Computed values

| formula | symmetry | system | functional | remark | result |
|---|---|---|---|---|---|
| GaInO4Zn | P2/m, monoclinic | aluminum substituting for gallium neighboring a native oxygen interstitial (Al_Ga–O_i), ordered-cation model, ground-state structure for each q | HSE | not checked against measurements | (2+/+) thermodynamic transition level above the valence band edge 0.39 eV; dε(+2/+1)/dP, referenced to the VBM -16 meV/GPa; linear pressure coefficient of E_CBM − ε(+2/+1) 39 meV/GPa |
| sphalerite TeZn | - | aluminum substituting for zinc (Al_Zn) | r2SCAN+rVV10 with HSE06 band edges | spin-orbit coupling matters here, and is left out; a charge may not be stable; this method missed its lab check | (+/-) thermodynamic transition level above the valence band edge 2.22 eV; (+/-) thermodynamic transition level below the conduction band edge 0.10 eV |